First-principles data

According to PBEsol on HSE06 geometries, the Y-Sr pair (Y_Hf–Sr_Hf) in ordered Hf₀.₅Zr₀.₅O₂ (No. 7) (polar o-phase, (001) planes stacked Hf/Zr/Hf/Zr, q = 0, spin state S = 1/2, local symmetry ~C1) (remark: a lower, rearranged state exists) has a net spin magnetization summed over all Hf sites of -0.01 electrons, a net spin magnetization summed over all O sites of 1.03 electrons, a net spin magnetization summed over all Sr sites of 0.00 electrons, a net spin magnetization summed over all Y sites of 0.00 electrons and a net spin magnetization summed over all Zr sites of -0.02 electrons.
At the PBEsol on HSE06 geometries level, Sn on Hf's site next to interstitial N in monoclinic HfO2 (P21/c) (charge +2, spin 1/2, about C1 symmetry) shows a net spin magnetization summed over all Hf sites of 0.02 electrons, a net spin magnetization summed over all N sites of 0.60 electrons, a net spin magnetization summed over all O sites of 0.38 electrons and a net spin magnetization summed over all Sn sites of 0.01 electrons.